DFT results

compound & symmetry & functional & result & measured \\
\hline
InTaO₄ (indium tantalate) & #109 & r2SCAN meta-GGA & pressure derivative of the band gap 13.1 meV/GPa; calculated dE_g/d ln V -2.75 eV; calculated volume deformation potential of the minimum direct band gap -2.75 eV; K 211 GPa & InTaO4 (wolframite, P2/c): bulk modulus = 179 GPa \\
Ba₂MnTe₃ & #62 & r²SCAN+rVV10 & pressure derivative of the band gap -72.5 meV/GPa; calculated dE_g/d ln V 2.42 eV; calculated volume deformation potential of the minimum direct band gap 2.42 eV; slope of ln(magnetic moment) vs. ln(volume) 0.09; K 33.4 GPa & - \\
CrHfF6 & I4/mmm & r²SCAN+U & pressure derivative of the band gap -58.7 meV/GPa; calculated dE_g/d ln V 4.00 eV; calculated volume deformation potential of the minimum direct band gap 3.66 eV; slope of ln(magnetic moment) vs. ln(volume) 0.05; K 68.1 GPa & - \\
IrMgNiTa & #216 & r2SCAN meta-GGA & pressure derivative of the band gap -3.5 meV/GPa; calculated dE_g/d ln V 0.70 eV; calculated volume deformation potential of the minimum direct band gap 0.32 eV; slope of ln(magnetic moment) vs. ln(volume) 1.06; K 200 GPa & - \\